Simulation summary

Formula & Space group & Functional & Effective mass of electrons [m_e] \\
\hline
CaTmCuSe3 & Cmcm & DFT (r2SCAN) & 0.66 \\
NbP$_{2}$S$_{8}$ & P$\bar{4}$n2 & DFT (r2SCAN) & 2.60 \\